With r2SCAN, we obtain for Li₅N₄Np (space group Immm, no. 71) an electron band mass of 4.80 m_e.